clean ZnS(110) in the B3 (zinc-blende) structure, etch step CH3Cl(g) → CH3 (on 1 S) + Cl (on 1 Zn) (CH3Cl breaking its C-Cl bond), 1.22 nm² cell
functional: RPBE//r2SCAN+rVV10
remark: not checked against measurements
reactant adsorption energy before reaction (negative means binding): 0.05 eV
ΔE$_{rxn}$ (separated reactants → product): 0.10 eV

amorphous indium-gallium oxide (1:5 In:Ga), Ga atom (bonded to 4 O; to 5 O without the defect; 2.53 Å from the defect) at an O vacancy (charge +2; the missing O was bonded to 3 Ga; nearest metals Ga at 1.8 Å, Ga at 2.3 Å, Ga at 2.4 Å, Ga at 2.5 Å and In at 3.5 Å)
functional: r2SCAN
remark: such values missed their lab check; a learned potential made the glass
C_Q(⁷¹Ga): -15.2 MHz
EFG tensor asymmetry: 0.52

undercoordinated O with one Si neighbor near the interface of amorphous SiO$_{2}$ on monolayer MoS$_{2}$, 1.6 Å into the amorphous SiO2 from interface 1, total charge 0, reaction: O-H + H′2 → O-H′ + HH′
functional: HSE06+D3(BJ) + transition-state theory with a kT/h prefactor
remark: one path at one site in one model; this method missed its lab check
base-10 logarithm of the zero-point-corrected forward rate in s⁻¹ at 125 °C: -13.8
base-10 logarithm of the zero-point-corrected forward rate in s⁻¹ at 400 °C: -2.6
decadic logarithm of the ZPVE-corrected rate constant of the reverse reaction in s⁻¹ at 125 °C: -13.8
decadic logarithm of the ZPVE-corrected rate constant of the reverse reaction in s⁻¹ at 400 °C: -2.7

NH$_{3}$* + I* -> NH$_{2}$* + HI* on Mo/Si-terminated tetragonal MoSi$_{2}$ (110)
functional: RPBE//rev-vdW-DF2
energy barrier measured from the isolated adsorbed reactants: 1.86 eV

free-standing brookite TiO$_{2}$ nanosheet with (111) faces and 4 cation layers, indexed on a 9.2 × 5.4 × 5.1 Å cell, with 4 HF taken up on each face per 74 Å² cell
functional: r2SCAN+rVV10
remark: not checked against measurements
surface stress along the 7.47 Å cell edge (tensile positive): -0.87 N/m
in-plane surface stress normal to the 7.47 Å lattice vector (positive = tensile): -0.65 N/m
magnitude of the surface stress f$_{xy}$ (x along the 7.47 Å cell edge): 0.45 N/m

SiH$_{4}$ on the Si-terminated (110) surface of Mo$_{3}$Si precovered with 17.7 F/nm², 1.35 nm² cell
functional: rev-vdW-DF2
remark: the surface itself rearranges; it may split as it lands
length of the Si–H bond in the adsorbed state: 1.49 angstrom

gas-phase abstraction W((CH3)3CN)2(N(CH3)2)2 + CH3 → W((CH3)3CN)2(CH3NCH2)(N(CH3)2) + CH4
functional: ωB97X-D3(BJ)
Δ$_{r}$S(298 K, 1 bar): 9.8 J/(mol K)
ΔZPVE from reactants to products: 1.5 kJ/mol

Al(iPr-amd)(C2H5)2 adsorbed on Al/Cu-terminated η2-CuAl(001) (axes b < c < a), iPr-amd: N,N'-diisopropylacetamidinate
functional: optB88-vdW//rev-vdW-DF2
remark: the same calculation in rev-vdW-DF2 missed its lab check on binding energies; some starts fell apart, so it may be short-lived
Gibbs adsorption energy within the harmonic approximation at 200 °C and 10 Pa: 0.30 eV
Gibbs adsorption energy within the harmonic approximation at 300 °C and 10 Pa: 0.68 eV
Gibbs adsorption energy within the harmonic approximation at 400 °C and 10 Pa: 1.05 eV

diamond (carbon), (Sn$_{C}$–H$_{i}$) defect complex, charge +1, nearly C3v symmetry, local vibrational mode: the 2nd highest of 2, a bend or wag of H across its bond to C, 2-fold degenerate
functional: r2SCAN
vibrational frequency in the harmonic approximation: 1503 1/cm
harmonic mode frequency computed with fewer finite displacements for comparison across exchange-correlation functionals: 1518 1/cm

Si(001) with an overlayer of Si$_{3}$N$_{4}$, Si atom (bonded to 1 N at 1.78 Å and 3 Si at 2.36 to 2.55 Å; 2.5 Å from the defect's centre; 1.5 Å into the Si from the interface) at a Si vacancy (charge -1; spin moment 1 μB; 3.8 Å into the Si from the interface) in a stack
functional: HSE06
remark: one small model of the interface; atoms move off their sites
IAO atomic charge of silicon in the electronic ground state: 0.34 e

gas-phase formation of GeCl(OH)$_{3}$ and HCl from GeCl$_{2}$(OH)$_{2}$ and H$_{2}$O by protonolysis
functional: ωB97X-D3(BJ)
Δ$_{r}$S(298 K, 1 bar): 0.4 J/(mol K)
ΔZPVE from reactants to products: -5.5 kJ/mol

aqueous Ge-Sn scission with F⁻ as the etching species (GeH$_{2}$(OH)-SnH$_{3}$ cluster for GeSn), 3 further explicit waters, etchant at 1 mol/L, direct path with no adduct
functional: LC-ωPBE-D3(BJ)/SMD//B3LYP-D4
remark: this method missed its lab check
Gibbs energy of the first transition state relative to the separated reactants (Ge-F forms, Ge-O forms and Ge-Sn breaks, 25 °C): 126.9 kJ/mol
TS2 free energy referenced to the free reactants (H-transfer step, T = 25 °C): 134.7 kJ/mol

*CH$_{3}$CH$_{2}$I → *C$_{2}$H$_{5}$ + *I over Pt(111)
functional: rev-vdW-DF2
remark: further bonds break past the saddle
stretched C-I bond length in the TS geometry (bond breaking): 2.74 angstrom
modulus of the imaginary harmonic frequency of the transition structure on a rigid slab: 138 1/cm
net adsorbate charge at the transition state from Bader analysis: 0.38 e
E$_{ZPE}$(TS) − E$_{ZPE}$(IS): -0.13 eV

rhombohedral LAO in R$\bar{3}$c, rhombohedral, Si hopping between interstitial positions, path: the lowest for long-range travel, charge +4
functional: r2SCAN
remark: rough, as the host's stress is far from linear; depends on the cell's size; a rival form or path lies close; not checked against measurements
migration energy E$_{m}$ at ΔV/V$_{0}$ = -1.5% (hydrostatic): 1.075 eV
migration energy E$_{m}$ at ΔV/V$_{0}$ = +1.5% (hydrostatic): 0.854 eV
hopping barrier for (001) biaxial strain of +2%: 1.070 eV
lowest migration barrier over all orientations with uniaxial stress along [100] giving -1% strain: 1.057 eV

reaction Ir(C2H4)2(acac)* → Ir(CH3C(O)CC(CH3)O)(C2H4)2* + H* on Ir(211) precovered with 7.7 O per nm², 1.82 nm² cell, acac: acetylacetonate
functional: r2SCAN+rVV10//rev-vdW-DF2
remark: the same calculation in rev-vdW-DF2 missed its lab check on clean surfaces' barriers
activation energy from the adsorbed reactant: 1.49 eV
transition-state energy relative to the gas-phase reactant: -1.23 eV
transition-state energy relative to that on the clean surface, both referenced to the gas phase: 1.75 eV

aqueous Ga-N scission with F⁻ as the etching species (Ga(NH$_{2}$)$_{2}$(NH$_{3}$)-NHGa(NH$_{2}$)$_{2}$(NH$_{3}$) cluster for GaN), 3 further explicit waters, etchant at 1 mol/L, a path on which the metal first binds the new group
functional: r2SCAN-D4/SMD//B3LYP-D4
remark: this method missed its lab check; the change with temperature is unreliable; the metal has fewer neighbors than in many solids, so may react far more easily than its film; the metal may hold too few waters; ωB97M-V's barriers on metals are below measured ones; forms with a further bridge, which can be much lower, were left out
log10(k$_{Eyring}$/s⁻¹) per bond at 80 °C with 1 mol/L etchant: 5.1